Task: estimate the DFT (r2SCAN) result for SrSbAs2 [C2/m].
Answer: avg. distance from Sb to its 2 NNs 2.614 Å and avg. distance from As to its 2 NNs 2.533 Å